Calculated properties

bare NiSi(010), in the setting Pnma, whose b is the shortest axis, surface Si atom (bonded to H, 4 Ni and Si; 0.2 Å above the adsorbate-free surface's top heavy atom) beside reacted PH3 (split into PH2 (on Si) and H (on Si)), coverage 0.89 per nm²
functional: r²SCAN on r²SCAN+rVV10 geometries
remark: the thin slab distorts; the surface is metastable, as it has a lower form; other products may be lower
Bader charge of Si (ground state): 0.87 e
Bader charge of Si (with the core hole, counting its charge): -0.04 e